compound  symmetry  system  functional  result
Al₁₀WNb  P312  +3% (0001) biaxial strain, out-of-plane dimension fixed  r2SCAN  average nearest-neighbor distance ⟨dNN⟩ 2.777 Å; shortest W–neighbor distance in the first coordination shell 2.760 Å; d_max from W to its first coordination shell 2.918 Å
NbW₃S₇Se  P3m1  +2% (0001) biaxial strain, out-of-plane dimension fixed  r2SCAN+D3(BJ)  average nearest-neighbor distance ⟨dNN⟩ 2.447 Å; shortest S–neighbor distance in the first coordination shell 2.423 Å; d_max from S to its first coordination shell 2.461 Å
MnGeO₄  Cmmm  +3% shear, axes [001] and [010]  PBE  average nearest-neighbor distance ⟨dNN⟩ 1.885 Å; shortest O–neighbor distance in the first coordination shell 1.879 Å; d_max from O to its first coordination shell 1.954 Å
Ir2PtNiSi4  Pm  -3% biaxial strain in the (100) plane, other dimensions held  r2SCAN  average nearest-neighbor distance ⟨dNN⟩ 2.337 Å; shortest Ir–neighbor distance in the first coordination shell 2.319 Å; d_max from Ir to its first coordination shell 2.838 Å
In₄Sb₃Bi  Pmm2  +4.5% shear, axes [010] and [001]  PBEsol  average nearest-neighbor distance ⟨dNN⟩ 2.825 Å; shortest Sb–neighbor distance in the first coordination shell 2.807 Å; d_max from Sb to its first coordination shell 2.853 Å
ordered Sn₀.₂₅Si₀.₇₅O₂  Fmm2  fixed GeSi₃O₈ cell  PBE  average nearest-neighbor distance ⟨dNN⟩ 1.624 Å; ⟨d⟩ from the Sn site to its 4 NNs 1.895 Å
Hf₂BiNaO₆  R3  fixed NaBiTi₂O₆ cell  r2SCAN  average nearest-neighbor distance ⟨dNN⟩ 2.039 Å; average first-shell bond length around the Hf site 2.013 Å
MnRbCsH₆  F-43m  fixed CsKMnH₆ cell  PBEsol  average nearest-neighbor distance ⟨dNN⟩ 1.956 Å; ⟨d⟩ from the Rb site to its 12 NNs 3.051 Å
CrN  P-6m2  +2.25% shear, axes [1-100] and [11-20]  PBE  average nearest-neighbor distance ⟨dNN⟩ 2.010 Å; shortest N–neighbor distance in the first coordination shell 2.010 Å; d_max from N to its first coordination shell 2.030 Å
Sb₂S₃  -  atomically thin sheet, uniaxial strain εxx = +4.8%, x ∥ shortest lattice vector  PBEsol  average nearest-neighbor distance ⟨dNN⟩ 2.680 Å; thickness d from the bottommost to the topmost atom 6.353 Å; shortest S–neighbor distance in the first coordination shell 2.629 Å; d_max from S to its first coordination shell 2.883 Å; resulting in-plane strain in the transverse direction -1.401 %
m-HfO₂  -  +3.6% shear, axes [001] and [010]  PBE  average nearest-neighbor distance ⟨dNN⟩ 2.075 Å; shortest Hf–neighbor distance in the first coordination shell 2.038 Å; d_max from Hf to its first coordination shell 2.315 Å
ZnAgZrC₂  I-4m2  -2.4% (001) biaxial strain, out-of-plane dimension fixed  PBE  average nearest-neighbor distance ⟨dNN⟩ 2.099 Å; shortest C–neighbor distance in the first coordination shell 2.063 Å; d_max from C to its first coordination shell 2.153 Å
AgO  P4₂/mmc  +1.5% (001) biaxial strain, out-of-plane dimension fixed  PBEsol  average nearest-neighbor distance ⟨dNN⟩ 2.135 Å; shortest Ag–neighbor distance in the first coordination shell 2.135 Å; d_max from Ag to its first coordination shell 2.135 Å
Ca2NH  P-3m1  on the lattice of Ca2NF  PBEsol  average nearest-neighbor distance ⟨dNN⟩ 2.426 Å; ⟨d⟩ from the H site to its 6 NNs 2.640 Å
Al₃Ni₃WTi  R3m  +3.6% shear, axes [11-20] and [0001]  PBEsol  average nearest-neighbor distance ⟨dNN⟩ 2.452 Å; shortest Al–neighbor distance in the first coordination shell 2.481 Å; d_max from Al to its first coordination shell 2.989 Å
Sc₂Cd₃SiO₈  Cm  fixed Cd₃Ga₂SiO₈ cell  LDA  average nearest-neighbor distance ⟨dNN⟩ 1.925 Å; ⟨d⟩ from the Sc site to its 5 NNs 1.962 Å
Al₂InP₃  P3m1  -3.6% (0001) biaxial strain, out-of-plane dimension fixed  PBEsol  average nearest-neighbor distance ⟨dNN⟩ 2.344 Å; shortest Al–neighbor distance in the first coordination shell 2.312 Å; d_max from Al to its first coordination shell 2.337 Å
Al₃Y  Pm-3m  fixed YPt₃ cell  PBEsol  average nearest-neighbor distance ⟨dNN⟩ 2.873 Å; ⟨d⟩ from the Al site to its 12 NNs 2.873 Å
InCu₃Sr₂O₇  Pmmm  +2% [001] uniaxial strain, lateral dimensions fixed  PBE  average nearest-neighbor distance ⟨dNN⟩ 2.061 Å; shortest In–neighbor distance in the first coordination shell 2.337 Å; d_max from In to its first coordination shell 2.367 Å
HfVSe4  -  sheet  PBEsol  average nearest-neighbor distance ⟨dNN⟩ 2.536 Å; thickness d from the bottommost to the topmost atom 3.220 Å; a-axis length 3.510 Å; lattice constant b 6.098 Å; ⟨d⟩ from the Se site to its 3 NNs 2.570 Å
GeSn2N4  P21/m  +3.6% shear strain between [100] and [010]  PBEsol  average nearest-neighbor distance ⟨dNN⟩ 1.923 Å; shortest N–neighbor distance in the first coordination shell 1.834 Å; d_max from N to its first coordination shell 2.062 Å
ordered AlAs₀.₅Sb₀.₅  P4/mmm  fixed Al₂PSb cell  r2SCAN  average nearest-neighbor distance ⟨dNN⟩ 2.707 Å; ⟨d⟩ from the As site to its 6 NNs 2.717 Å
BiAlO₃  R3c  fixed ScBiO₃ cell  PBEsol  average nearest-neighbor distance ⟨dNN⟩ 1.960 Å; ⟨d⟩ from the Al site to its 6 NNs 2.061 Å
NiPtGeSi  P2₁/m  +4.5% shear, axes [001] and [010]  PBE  average nearest-neighbor distance ⟨dNN⟩ 2.384 Å; shortest Ni–neighbor distance in the first coordination shell 2.358 Å; d_max from Ni to its first coordination shell 2.775 Å